{"compound": "monoclinic Hg2ZnCdS4", "space_group": "Cm, #8", "system": "1:1 superlattice", "method": "PBEsol", "electron effective mass m* [m_0]": 0.05}